Computed values

a (100)-oriented CrB-type BNb surface (film 9.8 angstroms in thickness) was studied in optB88-vdW, where its D(E) averaged from about 0.2 eV below to about 0.2 eV above E$_{F}$ equals 0.509 states/eV per atom. Within DFT (r2SCAN), a (110)-oriented cubic MgRhRuZr surface (F-43m, No. 216) (film 4.5 angstroms in thickness) is found to have a D(E) averaged from about 0.2 eV below to about 0.2 eV above E$_{F}$ of 0.995 states/eV per atom. Within r2SCAN+D4, a (101)-oriented tetragonal CuSb$_{2}$Yb surface (P4/nmm, No. 129) (film 11.7 angstroms in thickness) is found to have a D(E) averaged from about 0.2 eV below to about 0.2 eV above E$_{F}$ of 0.411 states/eV per atom. Within DFT-PBEsol, a (11-20)-oriented hexagonal B$_{2}$Nb$_{4}$SSn surface (P-6m2, No. 187) (film 6.6 angstroms in thickness) is found to have a D(E) averaged from about 0.2 eV below to about 0.2 eV above E$_{F}$ of 0.710 states/eV per atom. The (010) surface of Zr2Ti3Ge4 (P21/c) (13.8 Å film) was studied in DFT (r2SCAN), where its D(E) averaged from about 0.2 eV below to about 0.2 eV above E$_{F}$ equals 0.693 states/eV per atom. Within HISS, a (10-10)-oriented rhombohedral AgAl$_{4}$Ge$_{2}$La surface (R-3m, No. 166) (film 6.1 angstroms in thickness) (remark: doubtful) is found to have a D(E) averaged from about 0.2 eV below to about 0.2 eV above E$_{F}$ of 0.231 states/eV per atom. Within HSEsol, a (110)-oriented tetragonal Mg$_{4}$NbPd$_{5}$ surface (P4/mmm, No. 123) (film 8.3 angstroms in thickness) is found to have a D(E) averaged from about 0.2 eV below to about 0.2 eV above E$_{F}$ of 0.423 states/eV per atom. a (110)-oriented tetragonal Au$_{5}$Ta surface (P4/mmm, No. 123) (film 4.1 angstroms in thickness) was studied in DFT-PBEsol, where its D(E) averaged from about 0.2 eV below to about 0.2 eV above E$_{F}$ equals 0.595 states/eV per atom. Within BEEF-vdW, a (11-20)-oriented rhombohedral CuNiSr$_{2}$ surface (R3m, No. 160) (film 6.2 angstroms in thickness) is found to have a D(E) averaged from about 0.2 eV below to about 0.2 eV above E$_{F}$ of 0.844 states/eV per atom. a (001)-oriented monoclinic Co$_{2}$Ni$_{8}$Pt surface (C2/m, No. 12) (film 16.1 angstroms in thickness) was studied in DFT (r2SCAN), where its D(E) averaged from about 0.2 eV below to about 0.2 eV above E$_{F}$ equals 0.999 states/eV per atom, its spin polarization near the Fermi level equals -69.66 % and its largest atomic spin magnetic moment equals 2.135 μB. An isolated sheet of monoclinic Hf$_{3}$S$_{4}$Se$_{4}$V (Pm, No. 6) (2 ML) was studied in r2SCAN+D3(BJ) (remark: doubtful), where its D(E) averaged from about 0.2 eV below to about 0.2 eV above E$_{F}$ equals 0.177 states/eV per atom. a (110)-oriented tetragonal AlAuTi surface (I4mm, No. 107) (film 8.3 angstroms in thickness) was studied in MGGAC, where its D(E) averaged from about 0.2 eV below to about 0.2 eV above E$_{F}$ equals 0.815 states/eV per atom. SrNiSiN (P4/nmm) was studied in DFT (LDA), where its D(E) averaged from about 0.2 eV below to about 0.2 eV above E$_{F}$ equals 0.367 states/eV per atom. monoclinic Ni$_{7}$Zn$_{3}$ (C2/m, No. 12) was studied in DFT-PBEsol, where its D(E) averaged from about 0.2 eV below to about 0.2 eV above E$_{F}$ equals 0.960 states/eV per atom, its spin polarization near the Fermi level equals -33.06 %, its G$_{Hill}$ equals 76.61 GPa, its Hill-averaged Young's modulus equals 203.1 GPa, its largest atomic spin magnetic moment equals 0.311 μB and its Poisson's ratio (Hill) equals 0.326. Within DFT (r2SCAN), tetragonal Mg$_{3}$Sr$_{4}$ (I4/mmm, No. 139) is found to have a D(E) averaged from about 0.2 eV below to about 0.2 eV above E$_{F}$ of 0.870 states/eV per atom. Within DFT (r2SCAN), rhombohedral AgAl$_{4}$Cu$_{2}$ (R-3m, No. 166) is found to have a D(E) averaged from about 0.2 eV below to about 0.2 eV above E$_{F}$ of 0.266 states/eV per atom. Within DFT-PBEsol, a (110)-oriented tetragonal Al$_{3}$CoIrRh surface (P4mm, No. 99) (film 8.3 angstroms in thickness) is found to have a D(E) averaged from about 0.2 eV below to about 0.2 eV above E$_{F}$ of 0.532 states/eV per atom, a spin polarization near the Fermi level of -17.92 % and a largest atomic spin magnetic moment of 0.364 μB. Within DFT (r2SCAN), a (100)-oriented orthorhombic MoSiZr surface (Pnma, No. 62) (film 3.5 angstroms in thickness) is found to have a D(E) averaged from about 0.2 eV below to about 0.2 eV above E$_{F}$ of 0.875 states/eV per atom. Within DFT (r2SCAN), a (010)-oriented monoclinic C$_{6}$Nb$_{2}$Sc$_{3}$Ta surface (C2/m, No. 12) (film 14.3 angstroms in thickness) is found to have a D(E) averaged from about 0.2 eV below to about 0.2 eV above E$_{F}$ of 0.229 states/eV per atom. Within DFT (r2SCAN), a (010)-oriented monoclinic C$_{2}$NTe$_{3}$Y$_{6}$ surface (C2/m, No. 12) (film 5.6 angstroms in thickness) is found to have a D(E) averaged from about 0.2 eV below to about 0.2 eV above E$_{F}$ of 0.514 states/eV per atom. The (110) surface of V8Ru (I4/mmm) (18.8 Å film) was studied in DFT-PBEsol, where its D(E) averaged from about 0.2 eV below to about 0.2 eV above E$_{F}$ equals 1.241 states/eV per atom. The (110) surface of CaPtZn3 (Cmcm) (15.4 Å film) was studied in hybrid DFT (HSE06), where its D(E) averaged from about 0.2 eV below to about 0.2 eV above E$_{F}$ equals 0.307 states/eV per atom. tetragonal Pd$_{4}$Si (P4/nbm, No. 125) was studied in MS-B86bl, where its D(E) averaged from about 0.2 eV below to about 0.2 eV above E$_{F}$ equals 0.446 states/eV per atom. a (110)-oriented cubic CuSn$_{2}$ surface (Fm-3m, No. 225) (film 11.3 angstroms in thickness) was studied in DFT-PBEsol (remark: doubtful), where its D(E) averaged from about 0.2 eV below to about 0.2 eV above E$_{F}$ equals 0.509 states/eV per atom. Within hybrid DFT (HSE06), a (10-10)-oriented hexagonal As$_{2}$PdY$_{2}$ surface (P6$_{3}$mc, No. 186) (film 7.4 angstroms in thickness) (remark: doubtful) is found to have a D(E) averaged from about 0.2 eV below to about 0.2 eV above E$_{F}$ of 0.297 states/eV per atom. a (11-20)-oriented rhombohedral Mo$_{4}$NbRu$_{2}$Ti surface (R-3m, No. 166) (film 6.6 angstroms in thickness) was studied in DFT-PBEsol, where its D(E) averaged from about 0.2 eV below to about 0.2 eV above E$_{F}$ equals 1.187 states/eV per atom. hexagonal Al$_{2}$GaGeLa$_{2}$ (P-6m2, No. 187) was studied in hybrid DFT (HSE06), where its D(E) averaged from about 0.2 eV below to about 0.2 eV above E$_{F}$ equals 0.341 states/eV per atom. Within DFT (r2SCAN), a (110)-oriented cubic CuPtSb surface (F-43m, No. 216) (film 12.9 angstroms in thickness) is found to have a D(E) averaged from about 0.2 eV below to about 0.2 eV above E$_{F}$ of 0.451 states/eV per atom. Within hybrid DFT (HSE06), a (110)-oriented cubic AgZn$_{2}$Zr surface (Fm-3m, No. 225) (film 11.3 angstroms in thickness) is found to have a D(E) averaged from about 0.2 eV below to about 0.2 eV above E$_{F}$ of 0.418 states/eV per atom. Within hybrid DFT (HSE06), Y2Cu2Ga (Immm) is found to have a D(E) averaged from about 0.2 eV below to about 0.2 eV above E$_{F}$ of 0.627 states/eV per atom. Within DFT-PBEsol, orthorhombic Al$_{2}$Ba$_{3}$Ge$_{2}$ (Immm, No. 71) is found to have a D(E) averaged from about 0.2 eV below to about 0.2 eV above E$_{F}$ of 0.511 states/eV per atom, a G$_{Hill}$ of 21.46 GPa, a Hill-averaged Young's modulus of 53.67 GPa, a Poisson's ratio (Hill) of 0.250, an aggregate compressional wave velocity V$_{P}$ of 3.714 km/s and an isotropic aggregate V$_{S}$ of 2.143 km/s. Within DFT (LDA), a (100)-oriented orthorhombic PdPt$_{2}$Ta surface (Pmmn, No. 59) (film 13.6 angstroms in thickness) is found to have a D(E) averaged from about 0.2 eV below to about 0.2 eV above E$_{F}$ of 0.450 states/eV per atom.